Calculated properties

Formula & Space group & System & Functional & Remark & E$_{ads}$ per Cl atom (vs. ½ Cl$_2$, negative = exothermic, ZPE excluded) [eV] \\
\hline
TiSi2 & Fddd & free-standing 1.07 nm thick (001) film, with a the shortest axis and c the longest, 5 atomic layers, with 5.1 Cl atoms/nm² adsorbed in an ordered layer on the top face & r2SCAN meta-GGA & not checked against measurements; for the clean film: magnetic here, unlike the bulk, perhaps spuriously & -2.75 \\